r²SCAN run on Ag2CdSiSe2S2 (C2, No. 5) finished: volume per atom = 23.9 Å^3/atom
r²SCAN run on TlGaO2 (thallium gallium oxide) (R32, No. 155) finished: total magnetic moment per atom = 0.00 Bohr magnetons per atom
r2SCAN+rVV10 run on Li2CdSiTe4 (I-4, No. 82), (100) facet finished: γ_surf = 0.42 J m-2
HSE06, as a correction to r2SCAN+rVV10 run on Cs3Li2CuTe3 (cesium lithium copper telluride) (Cmme, No. 67), (001) facet (remark: the crystal distorts in a learned potential) finished: HSE06 ionisation potential (IP) = 2.83 eV, HSE06 electron affinity of the most stable surface = 0.05 eV
r²SCAN run on CaNbO3 (P-1) finished: volume per atom = 13.0 Å^3/atom
r²SCAN run on KSr5Mn6O18 (potassium strontium manganese oxide) (Cmcm, No. 63) (remark: the magnetic order is undecided) finished: total magnetic moment per atom = 0.00 Bohr magnetons per atom
HSEsol run on BaCd18Zn17Se36 (I-4) finished: calculated bandgap = 1.74 eV
r2SCAN+rVV10 run on YTa3W2MoS12 (P21/m, No. 11), (010) facet finished: valence band maximum below the vacuum level = 3.28 eV